When cubic YAl2 (Fd-3m) (0.2 at.% excess Al) is calculated with PBEsol + transition-state theory with r2SCAN vibrations (remark: the same calculation in r2SCAN missed its lab check on diffusion in compounds; a lower path may exist), the -d ln D/d(1/kBT) at 300 °C, D being the net-transport (not tracer) diffusivity of Y is 1.44 eV, the lg D of Y at 100 °C, mass-transport diffusivity rather than tracer diffusivity, D in cm² s⁻¹ is -24.3, the lg D of Y at 300 °C, mass-transport diffusivity rather than tracer diffusivity, D in cm² s⁻¹ is -17.6 and the lg D of Y at 400 °C, mass-transport diffusivity rather than tracer diffusivity, D in cm² s⁻¹ is -15.7.